{"formula": "Bi₁₀Cu₁₁Sb₂S₂₃ (001) surface", "sg": "Pm", "xc": "the study of adsorption in HSE06 (starting from r2SCAN's structures)", "H adsorption energy (HSE06) [eV]": -0.10, "S adsorption energy (HSE06) [eV]": -0.19, "HSE06 adsorption energy difference ΔE_H* − ΔE_S* [eV]": 0.09}
{"formula": "ZrGaSi (010) surface", "sg": "Cmcm", "xc": "the study of adsorption in HSE06 (starting from r2SCAN's structures)", "H adsorption energy (HSE06) [eV]": 0.06}
{"formula": "ordered Hf₀.₅Zr₀.₅C (110) surface", "sg": "P4/mmm", "xc": "the study of adsorption in HSE06 (starting from r2SCAN's structures)", "H adsorption energy (HSE06) [eV]": -0.69, "N adsorption energy (HSE06) [eV]": 0.01, "HSE06 adsorption energy difference ΔE_H* − ΔE_N* [eV]": -0.70}
{"formula": "CaAgTlIn (001) surface", "sg": "Pnma", "xc": "the study of adsorption in HSE06 (starting from r2SCAN's structures)", "H adsorption energy (HSE06) [eV]": 0.10, "CO adsorption energy (HSE06) [eV]": -0.47, "HSE06 adsorption energy of H relative to that of CO [eV]": 0.57}
{"formula": "Ba2MnO3", "sg": "Pnma", "case": "(210) surface", "xc": "the study of adsorption in HSE06 (starting from r2SCAN's structures)", "H adsorption energy (HSE06) [eV]": 0.03}
{"formula": "Cu₅S₃ (0001) surface", "sg": "P6₃/mmc", "xc": "the study of adsorption in HSE06 (starting from r2SCAN's structures)", "H adsorption energy (HSE06) [eV]": -0.36}
{"formula": "WC-type molybdenum phosphide (101̄1) surface", "xc": "the study of adsorption in HSE06 (starting from r2SCAN's structures)", "H adsorption energy (HSE06) [eV]": -0.87, "N adsorption energy (HSE06) [eV]": -0.49, "HSE06 adsorption energy difference ΔE_H* − ΔE_N* [eV]": -0.38}
{"formula": "ZrGa2", "sg": "Cmmm", "case": "(100) surface", "xc": "the study of adsorption in HSE06 (starting from r2SCAN's structures)", "H adsorption energy (HSE06) [eV]": -0.07, "N adsorption energy (HSE06) [eV]": -0.65, "HSE06 adsorption energy difference ΔE_H* − ΔE_N* [eV]": 0.58}